Calculated properties

Calculations on the monoclinic Al₅Ni(100) surface (space group C2/m) (20.0 Å thin film) with GGA-PBE yield a density of states N(E) averaged over approximately EF ± 0.2 eV of 0.400 states/eV per atom.
With GGA-PBEsol, we obtain for the hcp lanthanum metal(0001) surface (space group P6₃/mmc) (11.9 Å thin film) a density of states N(E) averaged over approximately EF ± 0.2 eV of 1.930 states/eV per atom.
Calculations on the orthorhombic AlMo₃(010) surface (space group Immm) (6.6 Å thin film) with LDA yield a density of states N(E) averaged over approximately EF ± 0.2 eV of 0.928 states/eV per atom.
With vdW-DF-cx, we obtain for the hexagonal ordered Hf₀.₅Zr₀.₅N(112̄0) surface (space group P6̄m2) (9.4 Å thin film) a density of states N(E) averaged over approximately EF ± 0.2 eV of 0.497 states/eV per atom.
With GGA-PBE, we obtain for the tetragonal ordered Hf₀.₅Zr₀.₅C(110) surface (space group P4/mmm) (9.4 Å thin film) a density of states N(E) averaged over approximately EF ± 0.2 eV of 0.177 states/eV per atom.
With LDA, we obtain for the orthorhombic CHfZr(100) surface (space group Pmn2₁) (10.0 Å thin film) a density of states N(E) averaged over approximately EF ± 0.2 eV of 0.708 states/eV per atom.
With GGA-PBE, we obtain for the orthorhombic CNb₂S(010) surface (space group Imm2) (4.8 Å thin film) a density of states N(E) averaged over approximately EF ± 0.2 eV of 0.692 states/eV per atom.
With r2SCAN+rVV10, we obtain for the hcp scandium(101̄0) surface (space group P6₃/mmc) (14.4 Å thin film) a density of states N(E) averaged over approximately EF ± 0.2 eV of 1.752 states/eV per atom.
Calculations on a slab cut parallel to the (110) plane of PdSn₄ (~8 Å thick) with GGA-PBEsol (remark: doubtful) yield a density of states N(E) averaged over approximately EF ± 0.2 eV of 0.470 states/eV per atom.
With vdW-DF-cx, we obtain for the NaCl-type yttrium monobismuthide(110) surface (6.6 Å thin film) a density of states N(E) averaged over approximately EF ± 0.2 eV of 0.485 states/eV per atom.
With GGA-PBE, we obtain for the orthorhombic ordered Mg₀.₅Zn₀.₅(100) surface (space group Pmmn) (4.7 Å thin film) (remark: doubtful) a density of states N(E) averaged over approximately EF ± 0.2 eV of 0.427 states/eV per atom.
Calculations on the (11-20) surface of CSi3 (space group P3m1) (5.1 Å film) with RPBE yield a density of states N(E) averaged over approximately EF ± 0.2 eV of 0.484 states/eV per atom.
With GGA-PBEsol, we obtain for the pyrite-type palladium diarsenide(001) surface (9.0 Å thin film) a density of states N(E) averaged over approximately EF ± 0.2 eV of 0.462 states/eV per atom.
Calculations on a (110) film of IrAl (about 11 Å thick) with rev-vdW-DF2 yield a density of states N(E) averaged over approximately EF ± 0.2 eV of 0.327 states/eV per atom.
Calculations on the L11 CuNi(112̄0) surface (space group R3̄m) (7.5 Å thin film) with GGA-PBE yield a density of states N(E) averaged over approximately EF ± 0.2 eV of 1.076 states/eV per atom, a spin polarization ratio near the Fermi energy of -55.92 % and a maximum local spin moment of 0.564 μB.
Calculations on β-brass (CuZn) (space group Pm-3m) with r2SCAN+D3(BJ) yield a density of states N(E) averaged over approximately EF ± 0.2 eV of 0.241 states/eV per atom and a mean Fermi velocity ⟨vF⟩ of 13.34 10⁵ m/s.
With GGA-PBE, we obtain for the (11-20) surface of Ta2C (space group R-3m) (7.7 Å film) a density of states N(E) averaged over approximately EF ± 0.2 eV of 0.821 states/eV per atom.
With LDA, we obtain for rhombohedral trinickel carbide a density of states N(E) averaged over approximately EF ± 0.2 eV of 0.646 states/eV per atom.
Calculations on the orthorhombic CoNiSi(010) surface (space group Pnma) (5.5 Å thin film) with GGA-PBEsol yield a density of states N(E) averaged over approximately EF ± 0.2 eV of 1.156 states/eV per atom.
With GGA-PBE, we obtain for the (010) surface of TiTaSi2 (space group Immm) (4.5 Å film) a density of states N(E) averaged over approximately EF ± 0.2 eV of 0.591 states/eV per atom.
Calculations on the hexagonal LaY₂(112̄0) surface (space group P6̄m2) (3.6 Å thin film) with GGA-PBEsol yield a density of states N(E) averaged over approximately EF ± 0.2 eV of 2.612 states/eV per atom.
Calculations on the monoclinic MoTaW₂(001) surface (space group C2/c) (4.5 Å thin film) with GGA-PBEsol yield a density of states N(E) averaged over approximately EF ± 0.2 eV of 1.212 states/eV per atom.
With GGA-PBEsol, we obtain for the trigonal Al₆CuNi₂Pt(112̄0) surface (space group P3m1) (4.1 Å thin film) (remark: doubtful) a density of states N(E) averaged over approximately EF ± 0.2 eV of 0.592 states/eV per atom.
Calculations on the hexagonal AlSc₂(101̄0) surface (space group P6₃/mmc) (4.2 Å thin film) with LDA yield a density of states N(E) averaged over approximately EF ± 0.2 eV of 1.507 states/eV per atom.